reduced-density amorphous InGaZnO4 (ρ = 4.75 g cm⁻³), O atom (neighbours Ga at 1.83 Å (which has 4 O), Zn at 1.90 Å (3 O), In at 2.10 Å (5 O); 2.88 Å from the defect) at an O vacancy (charge +2; the missing O was bonded to 2 Ga and 1 Zn; nearest metals Ga at 2.5 Å, Ga at 2.9 Å, Zn at 3.0 Å, Ga at 3.6 Å and In at 3.8 Å)
functional: LAK on r2SCAN geometries
remark: such values missed their lab check; a learned potential made the glass
NQCC C_Q for ¹⁷O: 5.58 MHz
EFG tensor asymmetry: 0.57